corundum-type Mn2O3 (R-3c): calculated and measured properties

Lattice constant a. Calculations give 4.999 Å with PBE and 5.053 Å with r2SCAN. Experiment gives 5.04 Å (corundum).

Lattice constant c. Calculations give 13.99 Å with PBE and 13.77 Å with r2SCAN. Experiment gives 14.12 Å (corundum).